Simulation summary

gas-phase ion-pair formation e⁻ + Si(NH2)(NMe2)2 → Si(NMe2)2⁺ + NH2⁻ + e⁻ / CCSD(T)//ωB97X-D3(BJ) (remark: not checked against measurements) / 0 K thermochemical limit for the reaction: 9.25 eV
p(2×2) asymmetric-dimer reconstruction of clean Ge(100), C atom (in C5H5; bonded to H and 2 C, and to Ge of the surface) of the adsorbed product of the step MgCp2 → Mg(C5H5)* + C5H5*, adsorption density 0.78 nm⁻² / HSE06 ΔSCF on r2SCAN+rVV10 geometries (remark: not checked against measurements; the product may have lower forms) / C 1s binding energy shift relative to C bonded to H, 2 C and Mg in gas-phase MgCp2: -0.60 eV
IrAl(110)/O-terminated α-quartz SiO₂(0001) coincidence interface with Cl substituted on Al sites, optimal segregation site, A = 1.27 nm² per solute, coincidence lattice of 10:6 surface meshes, azimuthal rotation 0°, SiO₂ strained by 1.4% and -0.6% / r²SCAN (remark: an idealized interface, with no sites tried inside the SiO2; the partner has distorted; the host has moments that may be an artifact) / solute-to-nearest-Ir distance for the Cl solute: 2.39 Å / solute-to-nearest-O distance for the Cl solute: 3.00 Å / solute-to-nearest-Al distance for the Cl solute: 3.09 Å / solute-to-nearest-Si distance for the Cl solute: 3.18 Å / Cl solute charge from Bader analysis: -0.46 e / Voronoi volume VV of solute Cl: 21.0 Å³
pristine Ta(110), surface Ta atom (bonded to H and 10 Ta, and to C and Cl of the adsorbate; 0.1 Å above the adsorbate-free surface's top heavy atom) beside reacted AlMe2Cl (split into C2H5Al (on Ta), H (on Ta) and Cl (on Ta)), adsorption density 0.81 nm⁻² / r2SCAN on r2SCAN+rVV10 geometries (remark: other products may be lower) / Q_Bader of Ta (ground state): 0.57 e / Bader charge of Ta with the core hole (hole charge included): -0.12 e